First-principles data

We ran PBEsol on cubic Ru$_{4}$Al$_{3}$Ge (No. 229) (remark: doubtful: it includes the strain energy of another functional's geometry) and found that its ΔE$_{mix}$ vs. Pm-3m RuGe and Pm-3m RuAl is -39.01 meV atom⁻¹. We ran PBEsol on tetragonal Ru$_{2}$AlGe (No. 123) (remark: doubtful: it includes the strain energy of another functional's geometry) and found that its ΔE$_{mix}$ vs. Pm-3m RuGe and Pm-3m RuAl is -38.85 meV atom⁻¹.